{"compound": "trigonal ZnVF6", "space_group": "P312", "system": "same cell size and shape as ZnNbF6", "method": "r2SCAN meta-GGA", "lowest optical phonon at the zone centre (negative if imaginary) [cm⁻¹]": -967.9}
{"compound": "ilmenite CdSnO3", "system": "+2.4% equibiaxial strain in (10-10)", "method": "DFT (PBEsol)", "lowest optical phonon at the zone centre (negative if imaginary) [cm⁻¹]": 93.99}
{"compound": "rhombohedral K2PbGeBr6", "space_group": "R3", "system": "at p = 1.5 GPa", "method": "PET-MAD-S 1.6 (machine-learned potential)", "lowest optical phonon at the zone centre (negative if imaginary) [cm⁻¹]": 28.99}
{"compound": "cubic K3SeO4H", "space_group": "P-43m", "method": "SG4", "lowest optical phonon at the zone centre (negative if imaginary) [cm⁻¹]": 74.99, "mean electronic relative permittivity": 2.551, "long-wavelength refractive index (mean over directions)": 1.597, "birefringence (extraordinary less ordinary index)": 0.000}
{"compound": "MgScIrNi", "space_group": "F-43m", "method": "r2SCAN meta-GGA", "lowest optical phonon at the zone centre (negative if imaginary) [cm⁻¹]": 144.5, "electron-phonon coupling constant λ": 0.088, "electrons' mean free path at 300 K [nm]": 27.61}
{"compound": "rhombohedral Mg2CdSn2Te5", "space_group": "R3m", "system": "same cell size and shape as Mg2CdZn2Te5", "method": "r2SCAN meta-GGA", "lowest optical phonon at the zone centre (negative if imaginary) [cm⁻¹]": -39.94}
{"compound": "tetragonal TiPd2", "space_group": "I4/mmm", "system": "-1% axial strain in the [001] direction", "method": "MEAM (force field)", "lowest optical phonon at the zone centre (negative if imaginary) [cm⁻¹]": 163.8}
{"compound": "tetragonal ordered Ge0.25Si0.75", "space_group": "P-4m2", "system": "at p = 2 GPa", "method": "DFT (PBEsol)", "lowest optical phonon at the zone centre (negative if imaginary) [cm⁻¹]": 108.9, "mean lattice thermal conductivity at 300 K [W/(m K)]": 71.90, "lattice thermal conductivity across the c axis at 300 K [W/(m K)]": 75.29, "mean lattice thermal conductivity at 300 K with a single isotope of each element [W/(m K)]": 79.38, "observed": "Ge0.25Si0.75 (alloy, amorphous): thermal conductivity = 0.76 W/(m K) (film, differential 3-omega), thermal conductivity = 0.76 W/(m K) (298 K, cross-plane, sputtered film)"}